crystal & system & theory & remark & electronic reaction energy [eV] & reaction free energy with each gas at 1 bar (200 °C) [eV] & reaction free energy with each gas at 1 bar (300 °C) [eV] & reaction free energy with each gas at 1 bar (400 °C) [eV] \\
\hline
reaction Mo(CH2CHCH2)Cp(CO)2(g) + 3 H2(g) → Mo(s) + 4 C2H4(g) + 2 CO(g) & - & optB88-vdW//rev-vdW-DF2 & this method missed its lab check, putting depositions too far uphill & 2.31 & 0.56 & 0.14 & -0.25 \\
the reaction Al(CH3CH(CH2)CH3)3(g) + Co(CH2CHCH2)(CO)3(g) → CoAl(s) + 3 CH3C(CH2)CH3(g) + 3/2 C2H2(g) + 3 CO(g) + 5/2 H2(g) & - & RPBE//rev-vdW-DF2 & this method missed its lab check, putting depositions too far uphill & 5.60 & -0.77 & -1.90 & -3.04 \\
reaction Ru(C6H6)(tmm)(g) + 8 N2O(g) → Ru(s) + C6H6(g) + 4 CO2(g) + 3 H2(g) + 8 N2(g) & tmm: trimethylenemethane & rev-vdW-DF2 & this method missed its lab check, putting depositions too far uphill & -19.57 & -25.07 & -26.04 & -27.02 \\
reaction Rh(MeCp)(chd)(g) + 5/4 HCHO(g) → Rh(s) + 2 C6H6(g) + 5/4 CO(g) + 11/4 H2(g) & chd: 1,3-cyclohexadiene & r2SCAN+rVV10//rev-vdW-DF2 & this method missed its lab check, putting depositions too far uphill & 0.44 & -2.39 & -2.87 & -3.35 \\
reaction Ru3(CO)12(g) → 3 Ru(s) + 6 C(s) + 6 CO2(g) & - & RPBE//rev-vdW-DF2 & this method missed its lab check, putting depositions too far uphill & -4.58 & -6.95 & -7.43 & -7.90 \\
reaction Ti(N(CH3)2)3Cp(g) + 2 SiCl4(g) + 5 H2(g) → TiSi2(s) + 3 CH3NCH2(g) + 5/2 C2H4(g) + 8 HCl(g) & - & optB88-vdW//rev-vdW-DF2 & this method missed its lab check, putting depositions too far uphill & 10.71 & 6.02 & 5.08 & 4.15 \\
net ALD reaction MoBr4(g) + 2 Si2H6(g) → MoSi2(s) + 6 H2(g) + 2 SiBr2(g) & - & RPBE//rev-vdW-DF2 & this method missed its lab check, putting depositions too far uphill & -0.86 & -3.71 & -4.24 & -4.77 \\
reaction TiBr4(g) + 7/2 [AlI3]2(g) + 13/2 H2(g) → Al3Ti(s) + 4 AlBrI2(g) + 13 HI(g) & - & RPBE//rev-vdW-DF2 & this method missed its lab check, putting depositions too far uphill & 13.14 & 8.03 & 7.09 & 6.17 \\
reaction 11/4 Mo3Si(s) + SiH3CH3(g) → 5/4 Mo5Si3(s) + Mo2C(s) + 3 H2(g) & - & RPBE//rev-vdW-DF2 & not checked against measurements & 0.13 & -1.18 & -1.38 & -1.59 \\
reaction Ru(EtCp)2(g) + 1/2 [AlCl3]2(g) + 13/2 H2(g) → RuAl(s) + 7 C2H4(g) + 3 HCl(g) & - & r2SCAN+rVV10//rev-vdW-DF2 & this method missed its lab check, putting depositions too far uphill & 4.91 & 2.87 & 2.35 & 1.86 \\
the reaction 6 AlH3(N(CH3)3)(g) + 1/2 [ScCl3]2(g) → Al3Sc(s) + 3 AlCl(g) + 6 N(CH3)3(g) + 9 H2(g) & - & RPBE//rev-vdW-DF2 & this method missed its lab check, putting depositions too far uphill & 3.20 & -4.09 & -5.49 & -6.91 \\
reaction PtCl2(CO)2(g) + 2/3 Si3H8(g) → PtSi(s) + SiCl2(g) + 2 CO(g) + 8/3 H2(g) & - & RPBE//rev-vdW-DF2 & this method missed its lab check, putting depositions too far uphill & -0.27 & -2.85 & -3.33 & -3.81 \\
the reaction CoCl2(g) + H2O(g) → Co(s) + 1/2 O2(g) + 2 HCl(g) & - & rev-vdW-DF2 & this method missed its lab check, putting depositions too far uphill & 0.93 & 0.66 & 0.64 & 0.61 \\
reaction 3/2 [RhCl(CO)2]2(g) + 11 SiH3Cl(g) → Rh3Si4(s) + 7 SiCl2(g) + 6 CO(g) + 33/2 H2(g) & - & optB88-vdW//rev-vdW-DF2 & this method missed its lab check, putting depositions too far uphill & 6.75 & -4.57 & -6.67 & -8.78 \\
the reaction Cu(hfac)2(g) + 2 Al(CH3CH(CH2)CH3)3(g) → CuAl2(s) + 3/2 CF3CHCHC(CF3)O(g) + 6 CH3C(CH2)CH3(g) + HCHO(g) + 3/2 CO(g) + 3 HF(g) & hfac: hexafluoroacetylacetonate & optB88-vdW//rev-vdW-DF2 & this method missed its lab check, putting depositions too far uphill & 4.29 & -4.21 & -5.83 & -7.45 \\
reaction Ni(acac)2(g) + 2/3 Si3H8(g) → NiSi2(s) + 2 CH3C(O)CHCCH2(g) + 5/3 H2(g) + 2 H2O(g) & acac: acetylacetonate & RPBE//rev-vdW-DF2 & this method missed its lab check, putting depositions too far uphill & 1.57 & -1.49 & -2.08 & -2.68 \\
the reaction 1/2 NiSi(s) + SiH2Cl2(g) → 1/2 NiSi2(s) + 1/2 SiCl4(g) + H2(g) & - & rev-vdW-DF2 & not checked against measurements & -0.10 & -0.29 & -0.32 & -0.35 \\
reaction 2 RuCl2(CO)3(g) + 13/3 SiH3N(CH3)2(g) → Ru2Si3(s) + 4/3 SiHCl3(g) + 13/3 CH3NCH2(g) + 6 CO(g) + 8 H2(g) & - & rev-vdW-DF2 & this method missed its lab check, putting depositions too far uphill & 4.06 & -5.26 & -6.93 & -8.60 \\
reaction Co(CH2CHCH2)(CO)3(g) + 2 SiH4(g) → CoSi2(s) + CH3CHCH2(g) + 3 CO(g) + 7/2 H2(g) & - & optB88-vdW//rev-vdW-DF2 & this method missed its lab check, putting depositions too far uphill & 0.49 & -2.43 & -2.99 & -3.56 \\
reaction 13/6 TaSi2(s) + Ta(CH3O)5(g) → 5/2 SiO2(s) + 11/6 SiC(s) + 19/6 TaC(s) + 15/2 H2(g) & - & RPBE//rev-vdW-DF2 & this method missed its lab check, putting depositions too far uphill & -5.95 & -10.22 & -10.77 & -11.34 \\
reaction Cu(s) + Zn(C2H5)2(g) → CuZn(s) + 3/2 C(s) + 5/2 CH4(g) & - & RPBE//rev-vdW-DF2 & this method missed its lab check, putting depositions too far uphill & -2.02 & -2.81 & -2.95 & -3.09 \\
the reaction 3 Ni(CH2CHCH2)2(g) + SiH4(g) → Ni3Si(s) + 5 CH3CHCH2(g) + CH2CCH2(g) & - & RPBE//rev-vdW-DF2 & this method missed its lab check, putting depositions too far uphill & -4.96 & -6.54 & -6.93 & -7.30 \\
the reaction Ru(dmbd)(CO)3(g) + 6 AlH3(N(CH3)3)(g) → RuAl6(s) + dmbd(g) + 6 N(CH3)3(g) + 3 CO(g) + 9 H2(g) & dmbd: 2,3-dimethylbutadiene & r2SCAN+rVV10//rev-vdW-DF2 & this method missed its lab check, putting depositions too far uphill & 0.90 & -6.81 & -8.30 & -9.79 \\
the reaction WO2Cl2(g) + 10 SiH3Cl(g) → WSi2(s) + 6 SiCl2(g) + 2 SiO(g) + 15 H2(g) & - & optB88-vdW//rev-vdW-DF2 & this method missed its lab check, putting depositions too far uphill & 9.03 & 1.26 & -0.18 & -1.64 \\
reaction TaCp(CO)4(g) + Si2Cl6(g) + 11/2 H2(g) → TaSi2(s) + 5/2 C2H4(g) + 4 CO(g) + 6 HCl(g) & - & RPBE//rev-vdW-DF2 & this method missed its lab check, putting depositions too far uphill & 5.59 & 1.78 & 0.96 & 0.17 \\
reaction Ir(acac)(CO)2(g) + 5/2 H2(g) → Ir(s) + 4 CO(g) + 3 CH4(g) & acac: acetylacetonate & RPBE//rev-vdW-DF2 & this method missed its lab check, putting depositions too far uphill & 0.50 & -2.16 & -2.71 & -3.25 \\
the reaction 3 IrCl(CO)3(g) + 13/4 Si2H6(g) → Ir3Si5(s) + 3/2 SiCl2(g) + 9 CO(g) + 39/4 H2(g) & - & optB88-vdW//rev-vdW-DF2 & this method missed its lab check, putting depositions too far uphill & -0.05 & -8.76 & -10.38 & -12.01 \\
reaction Rh(acac)(CO)2(g) + Al(C2H5)3(g) → RhAl(s) + CH3CCC(CH3)O(g) + CH3CHO(g) + 2 C2H4(g) + 2 CO(g) + 2 H2(g) & acac: acetylacetonate & r2SCAN+rVV10//rev-vdW-DF2 & this method missed its lab check, putting depositions too far uphill & 4.38 & -0.39 & -1.24 & -2.08 \\
reaction 3/2 NiAl(s) + Ni(CH2CHCH2)2(g) → 1/2 Ni5Al3(s) + 7/2 C(s) + 5/2 CH4(g) & - & rev-vdW-DF2 & this method missed its lab check, putting depositions too far uphill & -4.17 & -4.91 & -5.05 & -5.19 \\
the reaction Ni(PF3)4(g) + SiHCl3(g) + H2(g) → NiSi(s) + 4 PF3(g) + 3 HCl(g) & - & r2SCAN+rVV10//rev-vdW-DF2 & this method missed its lab check, putting depositions too far uphill & 4.03 & 0.87 & 0.26 & -0.33 \\
reaction IrCl(CO)3(g) → Ir(s) + 3/2 C(s) + 3/2 CO2(g) + 1/2 Cl2(g) & - & rev-vdW-DF2 & this method missed its lab check, putting depositions too far uphill & -1.01 & -1.26 & -1.31 & -1.36 \\
reaction Ti(CH3CH(CH3)O)4(g) + 1/2 [AlI3]2(g) + 7/2 H2(g) → TiAl(s) + 4 CH3CH(CH3)OH(g) + 3 HI(g) & - & RPBE//rev-vdW-DF2 & this method missed its lab check, putting depositions too far uphill & 5.79 & 4.29 & 3.93 & 3.60 \\